Simulation summary

According to SCAN+rVV10, Pd3In (No. 221) has a density of states within about 0.4 eV of the Fermi energy of 0.722 states/eV per atom.
According to r2SCAN+SOC, Sn-site Bi (Bi_Sn) (site 2 of 2) in CuGaSn2O6 (No. 146) (site fraction 1/8) has a density of states within about 0.4 eV of the Fermi energy of 0.433 states/eV per atom.
According to HSE06, Ti-site Ta (Ta_Ti) in Ti2Co3Ni (No. 166) (site fraction 1/8) (remark: doubtful: the cells may be in different spin or electronic states, so their differences needn't come from the stated change) has a density of states within about 0.4 eV of the Fermi energy of 0.498 states/eV per atom.
According to HSE06, the neutral Ca vacancy (V_Ca) (14-fold site) in Ca5InGa2 (No. 69) (cell size N_atoms = 32) has a density of states within about 0.4 eV of the Fermi energy of 0.515 states/eV per atom.
According to PBEsol, a neutral Ga-on-C antisite in Ti2GaC (R-3m) (28-atom cell) has a density of states within about 0.4 eV of the Fermi energy of 0.465 states/eV per atom.
According to r2SCAN+SOC, the neutral vanadium vacancy (Vac_V) in TaVMoRu (No. 99) (cell size N_atoms = 32) has a density of states within about 0.4 eV of the Fermi energy of 0.591 states/eV per atom.
At the HSE12s level, Y6AsSe5 (No. 12) shows a density of states within about 0.4 eV of the Fermi energy of 0.383 states/eV per atom.
At the HSE12s level, Y substituting for La (3-fold site) in La5Pt2Sn (Fmmm) (1 in 20) shows a density of states within about 0.4 eV of the Fermi energy of 0.795 states/eV per atom.
At the HISS level, a neutral Sn vacancy (site 1 of 2) in SnGe7 (Pm) (32-atom cell) shows a density of states within about 0.4 eV of the Fermi energy of 0.108 states/eV per atom.
At the AM05 level, VCr4Mo2 (C2/m) shows a density of states within about 0.4 eV of the Fermi energy of 0.655 states/eV per atom.
According to r2SCAN, neutral Sb on the vanadium site (Sb_V) in VPd6Sb (No. 123) (cell size N_atoms = 32) (remark: doubtful) has a density of states within about 0.4 eV of the Fermi energy of 0.564 states/eV per atom.
According to WC, K2CoF6 (No. 225) has a density of states within about 0.4 eV of the Fermi energy of 0.473 states/eV per atom, an electron spin polarization in an energy window around EF of -95.21 % and a max. atomic spin moment ms of 0.789 μB.
According to HSE06, BaNi2P4 (No. 139) has a density of states within about 0.4 eV of the Fermi energy of 0.279 states/eV per atom.
At the PBEsol level, NiCu6Zn (P4/mmm) shows a density of states within about 0.4 eV of the Fermi energy of 0.362 states/eV per atom.
At the PBEsol level, Cu substituting for Ni in Zr3Ni (Cmcm) (1 in 6) shows a density of states within about 0.4 eV of the Fermi energy of 1.068 states/eV per atom.
According to r2SCAN, a neutral Fe-on-Ga antisite in Fe2NiGa (F-43m) (32-atom cell) has a density of states within about 0.4 eV of the Fermi energy of 0.552 states/eV per atom, an electron spin polarization in an energy window around EF of -34.54 %, a net μ_spin per cell of 46.13 μB and a max. atomic spin moment ms of 3.013 μB.
According to PBEsol, neutral Al on the Cu site (Al_Cu) (next to 3 Al, 6 Cu and 3 Ni) in NiCu2Al2 (No. 160) (cell size N_atoms = 35) has a density of states within about 0.4 eV of the Fermi energy of 0.474 states/eV per atom.
According to HSE06, Rh-site Ni (Ni_Rh) (next to 4 Mg, 6 Rh and 4 Ti) in MgTi2Rh3 (No. 123) (site fraction 1/12) has a density of states within about 0.4 eV of the Fermi energy of 0.473 states/eV per atom.
At the HISS level, B-site Te (Te_B) in tetragonal dichromium boride (site fraction 1/8) shows a density of states within about 0.4 eV of the Fermi energy of 0.390 states/eV per atom.
At the r2SCAN level, famatinite-type Cu3SbSe4 shows a density of states within about 0.4 eV of the Fermi energy of 0.338 states/eV per atom.
According to SCAN+rVV10, a neutral He interstitial defect (He_i) in Y2RhAl8 (No. 123) (cell size N_atoms = 33) has a density of states within about 0.4 eV of the Fermi energy of 0.272 states/eV per atom.
At the HISS level, Ga substituting for In in InSn (P-6m2) (1 in 18) (remark: doubtful) shows a density of states within about 0.4 eV of the Fermi energy of 0.411 states/eV per atom.
At the HSE06 level, La3SmN4 (No. 221) (remark: doubtful: the run may have ended in a false, metastable or unconverged electronic or spin state) shows a density of states within about 0.4 eV of the Fermi energy of 0.462 states/eV per atom, an electron spin polarization in an energy window around EF of 98.40 %, a GH of 76.05 GPa, an E_Hill of 186.1 GPa and a max. atomic spin moment ms of 5.170 μB.
At the LAK level, Ti3Pt4Si4 (Immm) shows a density of states within about 0.4 eV of the Fermi energy of 0.448 states/eV per atom.
At the PBEsol level, Sn2TiPtS4Te4 (No. 8) shows a density of states within about 0.4 eV of the Fermi energy of 0.329 states/eV per atom and a mixing energy relative to SnPtS2Te2 and SnTiS2Te2 in the Imm2 structure of -6.186 meV per atom.
At the LDA level, Sn4Bi2P (No. 166) shows a density of states within about 0.4 eV of the Fermi energy of 0.437 states/eV per atom.
According to r2SCAN, the neutral Cu vacancy (V_Cu) (next to 8 Cu) in RuNiCu9Al (No. 156) (cell size N_atoms = 36) has a density of states within about 0.4 eV of the Fermi energy of 0.628 states/eV per atom.
According to HSE06, SrMg6Sn2 (No. 123) has a density of states within about 0.4 eV of the Fermi energy of 0.310 states/eV per atom.
According to HSE06, SrNiSi (P4/nmm) has a density of states within about 0.4 eV of the Fermi energy of 0.512 states/eV per atom.
At the N12 level, Te substituting for Se (site 1 of 2) in Pd3AgSe6 (R3) (1 in 24) (remark: doubtful) shows a density of states within about 0.4 eV of the Fermi energy of 0.497 states/eV per atom.
At the r2SCAN+D3(BJ) level, a neutral O interstitial in Ca2PdCuP2 (P-6m2) (24-atom cell) shows a density of states within about 0.4 eV of the Fermi energy of 0.203 states/eV per atom.
At the PBEsol level, the neutral Cu vacancy (V_Cu) in Ba4Mg2RhCu (No. 187) (cell size N_atoms = 32) shows a density of states within about 0.4 eV of the Fermi energy of 0.890 states/eV per atom.